We ran rVV10 on Br substituting for Se in TiNbSe in P4/nmm (1 in 8) and found that its average DOS within approximately ±0.4 eV of the Fermi level is 0.668 states/eV per atom. We ran DFT (LDA) on a Sb_Sn center in SnPbTe₂ in Amm2 (1 out of 6) and found that its computed HOMO-LUMO gap is 0.000 eV. When a (110) thin film of Al₅Ni (about 8 Å thick, with cobalt in place of the outermost aluminum) is calculated with DFT-HSE06, the average DOS within approximately ±0.2 eV of the Fermi level is 0.216 states/eV per atom, the DOS spin polarization near E_F is 33.36 % and the maximum site-projected spin moment is 1.861 Bohr magnetons. We ran DFT-PBEsol on the (110) surface of Hf3Ru2Pd in P4/mmm (9.0 Å film) and found that its average DOS within approximately ±0.2 eV of the Fermi level is 0.712 states/eV per atom. When Co₄IrNb in F4̄3m is calculated with DFT-HSE06, the maximum site-projected spin moment is 2.204 Bohr magnetons. We ran GAM on ScYAs in P4/nmm and found that its computed VBM–CBM gap is 0.00 eV. We ran HISS+SOC on AuCuCs₂Br₆(100) in I4/mmm (thickness t = 3.8 Å) and found that its electron affinity χ is 4.66 eV. We ran DFT-r2SCAN on the (10-10) surface of Y2Co3Ge in P63/mmc (13.4 Å film) and found that its average DOS within approximately ±0.2 eV of the Fermi level is 0.621 states/eV per atom, its DOS spin polarization near E_F is -24.75 % and its maximum site-projected spin moment is 1.823 Bohr magnetons. We ran DFT-r2SCAN on Ni₂Co₅Rh(100) in Pmmn (thickness t = 10.1 Å) and found that its total magnetic moment per atom is 1.47 μB/atom. We ran DFT-r2SCAN on a neutral V_Y center in BiYK₂S₄ in P2/m (simulation box of 32 atoms) and found that its computed largest eigenvalue gap in the neighborhood of the Fermi level is 2.501 eV and its computed HOMO-LUMO gap is 0.000 eV. When aluminium sulfide (Al₂S₃) in I4₁md is calculated with vdW-DF-cx (remark: doubtful: it includes the strain energy of another functional's geometry), the formation energy from the elements is -1.17 eV per atom. As measured, Al2S3 (P61) has a formation enthalpy of -172.9 kcal/mol (298 K, combustion microbomb calorimetry). When PtRh₄Ta₅(110) in P4/mmm (thickness t = 6.0 Å) is calculated with DFT (LDA), the average DOS within approximately ±0.2 eV of the Fermi level is 0.957 states/eV per atom. We ran SOGGA on La₈Ge₃AsTe₄ in R3̄m and found that its average DOS within approximately ±0.4 eV of the Fermi level is 0.289 states/eV per atom. When the (010) surface of Na6CdGe2 in C2/m (7.8 Å film) is calculated with DFT-HSE06, the computed VBM–CBM gap is 0.00 eV. When an In_Ge center (site 8 of 9) in ordered Ge₀.₅₆₂₅Si₀.₄₃₇₅ in Cm (1 out of 18) is calculated with DFT-HSE06 (remark: doubtful: it includes the strain energy of another functional's geometry), the substitution energy E_sub is 1.13 eV. When Fe4PdPtB4 in P4/m is calculated with revTPSS (remark: doubtful: it includes the strain energy of another functional's geometry), the formation energy from the elements is -0.18 eV per atom.